Simulation summary

Calculations on monoclinic Ti<sub>4</sub>Nb<sub>2</sub>Te<sub>6</sub>Se<sub>3</sub> (Cm) with r2SCAN+D4 yield a D<sub>calc</sub> of 6.33 g/cm3, a decomposition energy (negative if stable) of 91 meV/atom and a D(E<sub>F</sub>) of 0.24 per eV per atom.
Calculations on monoclinic Ca<sub>2</sub>YTaO<sub>6</sub> (P2<sub>1</sub>/c) with GGA-PBE yield a D<sub>calc</sub> of 5.55 g/cm3, a decomposition energy (negative if stable) of 6 meV/atom and an E<sub>coh</sub> per atom of 6.67 eV atom⁻¹.
With r²SCAN, we obtain for hexagonal SiB<sub>4</sub>CO<sub>6</sub> (P6<sub>3</sub>mc) a ΔH<sub>f</sub> of -2.15 eV atom⁻¹.
With r2SCAN+U+rVV10, we obtain for monoclinic KFeCl<sub>4</sub> (Pm) a theoretical band gap E<sub>g</sub> of 2.81 eV.
With r2SCANh, we obtain for monoclinic LiCuO<sub>2</sub> (C2/m) a net magnetic moment μ of 0.00 Bohr magnetons per atom.
With BEEF-vdW, we obtain for orthorhombic Zn<sub>2</sub>TcO<sub>4</sub> (Imm2) (compare: mixture) a BEEF-vdW formation energy of -1.399 eV atom⁻¹, a standard deviation σ<sub>BEEF</sub> of the formation energy E<sub>f</sub> of 0.242 eV atom⁻¹, a spread of ΔE = E − E(competing-phase mixture) of 20 meV/atom and an ensemble fraction with E < E(competing-phase mixture) of 2 %.
Calculations on RbCuCoF6 (Cc) with r²SCAN yield a transport spin polarization for the optimal current direction of 0.0 %, a largest altermagnetic band splitting of 0.00 eV and an average altermagnetic spin splitting of 0.000 eV.
With diffusion Monte Carlo on cohesion (with LDA's fixed nodes), we obtain for triclinic ClF<sub>2</sub> (P-1) an E<sub>coh</sub> (DMC) of 1.37 eV atom⁻¹.